Task: estimate the HSE06-D3(BJ)//r2SCAN+rVV10 with a ωB97M-V cluster correction result for the etch step (*Ge)GeCl3 → *GeCl + GeCl2(g) (GeCl2 leaving; once the site has reacted with 2 Cl2) on Si0.5Ge0.5(100)-(2×1) with its dimer atoms each bearing one Cl (at a site where one Ge atom starts bonded to Cl at 2.17, Cl at 2.17, Cl at 2.18, Ge at 2.57 Å, 1.22 nm² cell) (remark: r2SCAN+rVV10 missed its lab check on barriers; a lower path may exist; includes the strain of a crowded layer; one random arrangement of the alloy).
Answer: ΔE‡ 0.57 eV, reverse activation energy from the adsorbed products 0.89 eV and overall barrier including desorption (largest rise from any state to a later one) 0.57 eV

Q: What does HSE06-D3(BJ)//r2SCAN+rVV10 give for the reaction Mg(C5H5)2(g) + H* → MgC5H5* + C5H6(g) (exchange with a surface group; the molecule's C atom bonds to the surface group's H atom, and the rest of the molecule stays on the surface) at a surface Ga atom on GaN(0001) with adsorbed H (H on three top atoms in four, 1.05 nm² cell) (remark: not checked against measurements; crowded by its periodic images; other bonds change too)?
A: The E_a from the adsorbed state is 1.29 eV, the TS energy vs. separated reactants is -0.02 eV and the reverse barrier (from the adsorbed state) is 0.79 eV.

Task: estimate the r2SCAN+rVV10 result for the reaction AsH3(g) → AsH2* + H* (dissociative adsorption; AsH2 goes to the Ga atom and H to the P atom) at two bonded surface atoms (bare Ga and bare P) on bare In0.5Ga0.5P(110) surface (1.36 nm² cell) (remark: this method missed its lab check on barriers; one random arrangement of the alloy).
Answer: E_a from the adsorbed state 1.03 eV, TS energy vs. separated reactants 0.38 eV and reverse barrier height E_b,rev 1.36 eV

Task: estimate the rev-vdW-DF2//r2SCAN+rVV10 result for the reaction N-BCl2* + NH3 → N-BCl(NH2)* + HCl (co-reactant's ligand exchange; following N-H* + BCl3 → N-BCl2* + HCl; the grafted B is bonded to one NH of the surface) on β-Si3N4 (0001) surface with NH2 and NH densities of 6.0 and 6.0 nm⁻², respectively (1.50 nm² cell) (remark: r2SCAN+rVV10 missed its lab check on barriers).
Answer: E_a from the adsorbed state 0.33 eV, TS energy vs. separated reactants -0.48 eV, reverse activation energy from the adsorbed products 0.66 eV and overall energy barrier including desorption (largest rise from any state to a later one) 1.09 eV

Q: What does rev-vdW-DF2//r2SCAN+rVV10 give for the reaction Ru(CO)3(tmm·H)* + H2 → RuH(CO)3* + tmm·H2 on amorphous SiO2 with 4.1 OH per nm², carrying the product of O-H* + Ru(tmm)(CO)3 → O-Ru(CO)3(tmm·H)* (1.45 nm² cell) (remark: not checked against measurements; one patch of a glass that a learned potential made; the slab has a lower form)?
A: The activation barrier relative to the adsorbed state is 1.20 eV, the apparent activation energy relative to the separated reactants is 1.11 eV, the ΔE_rxn (separated reactants → adsorbed products) is 0.40 eV, the reaction energy from the separated reactants to the separated products is 0.86 eV, the energy of the separated products relative to the separated reactants, with surface annealing is 0.35 eV and the desorption energy of the gaseous by-product is 0.46 eV.

Q: What does HSE06-D3(BJ)//r2SCAN+rVV10 give for the etch step CH2F2(g) → CH2F (on 1 Ge) + F (on 1 Ge) (CH2F2 breaking its C-F bond) on clean Ge(100)-p(2×2) with asymmetric dimers (1.28 nm² cell) (remark: not checked against measurements)?
A: The E_a (from the adsorbed state) is 0.93 eV, the E_TS (relative to separated reactants) is 0.66 eV, the back-reaction barrier is 2.15 eV and the E_a,overall (largest value of later-state energy minus earlier-state energy) is 0.93 eV.

Q: What does rev-vdW-DF2 on r2SCAN+rVV10 geometries give for the reaction B-N + NH3 → B-NH2 + H-N of one molecule with one B-N bond in amorphous SiBCN with 8% H (modelled as Si28B24N54C8H10) (mean over 3 typical bonds) (remark: barely checked against measurements; the glass is a bond-switching model; this glass's gap and easiest reactions may be those of defects; probably about 0.2 eV too low, to judge by coupled cluster on molecules; at some sites the attacked bond doesn't fully break; at some sites it includes the molecule's move from another atom, where it may react more easily)?
A: The E_TS − E(lowest state of the molecule beside the bond) is 2.28 eV.

Task: estimate the rev-vdW-DF2//r2SCAN+rVV10 result for the reaction WCl5 → WCl4* + Cl* (dissociative adsorption) on adsorbate-free Cu(111) (0.88 nm² cell) (remark: r2SCAN+rVV10 missed its lab check on barriers).
Answer: E_a from the adsorbed state 0.24 eV, TS energy vs. separated reactants -1.67 eV and reverse barrier height E_b,rev 0.35 eV

Q: What does HSE06-D3(BJ)//r2SCAN+rVV10 give for the reaction O-H* + HfI4 → O-HfI3* + HI (first ligand exchange) on hydroxyl-terminated α-Al2O3(0001), 15.3 bridging OH per nm² (1.37 nm² cell) (remark: r2SCAN+rVV10 missed its lab check on barriers; a lower path may exist; a more strongly bound state lies off this path)?
A: The E_a from the adsorbed state is 1.27 eV.

Task: estimate the HSE06-D3(BJ)//r2SCAN+rVV10 result for the reaction Cl* + H* → HCl(g) (recombinative desorption; both atoms leave one Si atom) with both atoms from the first of two neighbouring top atoms that aren't dimerised (SiH-Cl and SiH-H) on Si(001)-2×1:H (otherwise fully H-covered) at +3.0% in-plane strain (2.51 nm² cell) (remark: r2SCAN+rVV10 missed its lab check on barriers).
Answer: forward reaction barrier, E_a,fwd 2.74 eV and reverse activation energy from the adsorbed products 0.53 eV

Q: What does r2SCAN+rVV10 give for the ligand transfer O* + TiF4 → O-TiF3* + F*, which hands F to a top Hf atom (originally bonded to 5 O) on a-HfO2 surface, no adsorbates (1.19 nm² cell) (remark: not checked against measurements; a higher saddle may lie on the way; a ligand has nearly transferred in the adsorbed state; one patch of a glass that a learned potential made)?
A: The E_a from the adsorbed state is 0.90 eV.

Task: estimate the r2SCAN+rVV10 result for the reaction SiMe2(nOct)(NMe2) → C12H28NSi* + H* (by C-H scission; SiMe2(nOct)(NMe2) = (dimethylamino)dimethyl(octyl)silane) on clean tungsten (110) surface (1.48 nm² cell) (remark: this method missed its lab check on barriers; crowded by its periodic images).
Answer: activation barrier relative to the adsorbed state 0.31 eV and apparent activation energy relative to the separated reactants -1.95 eV

Task: estimate the rev-vdW-DF2//r2SCAN+rVV10 result for the reaction RuCpEt(CO)2 → Ru(C5H5)Et(CO)* + CO* (RuCpEt(CO)2 = dicarbonyl(cyclopentadienyl)(ethyl)ruthenium) on bare C54 TiSi2(001) surface (1.57 nm² cell) (remark: r2SCAN+rVV10 missed its lab check on barriers; a higher saddle may lie on the way; includes a rearrangement of the surface; other bonds change too; the adsorbed molecule has a nearly broken bond; the slab has a lower form).
Answer: activation barrier relative to the adsorbed state 0.12 eV

Q: What does RPBE//r2SCAN+rVV10 give for the reaction HfCl4 → HfCl3* + Cl* (dissociative adsorption) on bare β-Ga2O3(010) (1.37 nm² cell) (remark: r2SCAN+rVV10 missed its lab check on barriers)?
A: The E_a from the adsorbed state is 0.14 eV, the TS energy vs. separated reactants is -1.69 eV and the reverse barrier height E_b,rev is 0.35 eV.

Q: What does HSE06-D3(BJ)//r2SCAN+rVV10 give for the reaction RuCp2 → Ru(C5H5)* + C5H5* (RuCp2 = bis(cyclopentadienyl)ruthenium) on wurtzite-structure (B4) CoO(0001) with 5.7 bridging OH per nm², standing in for the native oxide of cobalt (1.40 nm² cell) (remark: r2SCAN+rVV10 missed its lab check on barriers; a lower path may exist; the saddle covers only part of the step)?
A: The activation barrier relative to the adsorbed state is 2.45 eV and the apparent activation energy relative to the separated reactants is 1.68 eV.

Task: estimate the rev-vdW-DF2//r2SCAN+rVV10 result for the reaction H* + H* → H2(g) (recombinative desorption) at the two atoms of one dimer (Si-H and Si-H) on otherwise clean Si(001)-(2×1) with one subsurface Sn atom directly below the reaction site (2.36 nm² cell) (remark: r2SCAN+rVV10 missed its lab check on barriers).
Answer: forward reaction barrier, E_a,fwd 2.32 eV and reverse activation energy from the adsorbed products 0.60 eV

Q: What does HSE06-D3(BJ)//r2SCAN+rVV10 give for the reaction AlCl3 → AlCl2* + Cl* (dissociative adsorption) on InGaZnO4 (amorphous, bare surface) (1.16 nm² cell) (remark: r2SCAN+rVV10 missed its lab check on barriers; one patch of a glass that a learned potential made)?
A: The activation energy E_a measured from the adsorbed state is 0.01 eV, the energy of the transition state with respect to the infinitely separated reactants is -3.95 eV, the energy barrier in the reverse direction is 0.27 eV and the overall kinetic barrier (largest E_later − E_earlier over all pairs of states) is 0.01 eV.

Task: estimate the RPBE//r2SCAN+rVV10 result for the reaction TiCl4 → TiCl3* + Cl* (dissociative adsorption) on adsorbate-free Ru(0001) (1.01 nm² cell) (remark: r2SCAN+rVV10 missed its lab check on barriers; a higher saddle may lie on the way; other bonds change too; the saddle covers only a later part of the step).
Answer: E_a from the adsorbed state 0.18 eV, TS energy vs. separated reactants -0.72 eV and reverse barrier height E_b,rev 0.22 eV

Task: estimate the r2SCAN+rVV10 result for the reaction [C5H7O2]* + Ru(tmm)(CO)3 → [C5H7O2]Ru(tmm)(CO)2* + CO (Ru(tmm)(CO)3 = tricarbonyl(trimethylenemethane)ruthenium) at a full inhibitor layer of acetylacetone (enol) (bound by Hacac → C5H7O2* + ½ H2; 3.4 per nm²), less one molecule per cell, on bare TiN(100) surface (1.78 nm² cell) (remark: not checked against measurements; a structure isn't fully relaxed; from a constrained structure, not a true saddle; its electronic state is in doubt).
Answer: activation barrier relative to the adsorbed state 2.32 eV

Task: estimate the RPBE//r2SCAN+rVV10 result for the reaction In (adatom) + Ga (top layer) → In (top layer) + Ga (adatom) (an adatom's exchange into the top layer) on clean GaSb(110) (1.58 nm² cell) (remark: not checked against measurements).
Answer: forward reaction barrier, E_a,fwd 0.92 eV and reverse barrier height E_b,rev 0.59 eV

Q: What does optB88-vdW//r2SCAN+rVV10 give for the reaction Mo(C6H6)2 → C12H11Mo* + H* (by C-H scission) at a full inhibitor layer of (dimethylamino)trimethylsilane (bound by SiMe3(NMe2) → SiC5H14N* + ½ H2; 2.0 per nm²), less one molecule per cell, on clean molybdenum (110) surface (1.54 nm² cell) (remark: not checked against measurements)?
A: The activation barrier relative to the adsorbed state is 0.15 eV.

Task: estimate the HSE06-D3(BJ)//r2SCAN+rVV10 result for the reaction Al (adatom) + Si (top layer) → Al (top layer) + Si (adatom) (an adatom's exchange into the top layer) on clean strained Si(001)-(2×1), ε_∥ = −1.5% (2.29 nm² cell) (remark: not checked against measurements; a lower path may exist).
Answer: forward reaction barrier, E_a,fwd 1.68 eV and reverse barrier relative to an intermediate state 1.30 eV

Task: estimate the rev-vdW-DF2//r2SCAN+rVV10 result for the reaction Cu(acac)2 → Cu(acac)* + acac* (dissociative adsorption) on adsorbate-free Rh(111) (0.99 nm² cell) (remark: r2SCAN+rVV10 missed its lab check on barriers; a higher saddle may lie on the way; crowded by its periodic images; its electronic state is in doubt; r2SCAN+rVV10's magnetism here may be an artefact; the saddle covers only a later part of the step).
Answer: activation barrier relative to the start of the reaction pathway 0.48 eV, TS energy vs. separated reactants -2.32 eV, reverse barrier height E_b,rev 0.64 eV and overall kinetic barrier (largest cumulative energy climb between any state and a later one) 0.48 eV

Q: What does rev-vdW-DF2//r2SCAN+rVV10 give for the reaction Hf(NO3)4 → Hf(NO3)3* + NO3* on native copper oxide modeled as Cu2O(100) with 5.6 bridging OH nm⁻² (1.43 nm² cell) (remark: r2SCAN+rVV10 missed its lab check on barriers)?
A: The activation barrier relative to the adsorbed state is 1.34 eV and the apparent activation energy relative to the separated reactants is -0.09 eV.